{"formula": "4H-SiC", "case": "calcium dopant on a carbon site (Ca_C), Ca_C(h) in 4H, charge state +3, 1 unpaired e⁻, off-center relaxation, phonon scattering by free carriers omitted, N = 1×10^20 cm^-3, orientationally averaged", "xc": "r2SCAN + T-matrix and Boltzmann transport", "remark": "this method missed its lab check on dopants that give free carriers; the defect's scattering is probably a little low; leaves out scattering by the defect's spin or reorientation; may not be converged in the phonon mesh; rough, as its electronic state depends on the k-points", "phonon thermal conductivity at 300 K with defect-induced force-constant changes but no mass difference [W/(m K)]": 143}